Computed values

crystal	case	theory	remark	transition level above valence band of amorphous InGaZnO4 (+2/+1) [eV]	transition level below conduction band of amorphous InGaZnO4 (+2/+1) [eV]	transition level above valence band of amorphous SiO2 (+2/+1) [eV]	transition level below conduction band of amorphous SiO2 (+2/+1) [eV]
N_O near the a-SiO2/a-InGaZnO4 interface	interface 1, depth 5.5 Å into a-SiO2, 2 silicon neighbors	HSE06	one site in one model; a metastable level; not converged with the cell's size; this method missed its lab check	1.59	1.03	2.34	5.13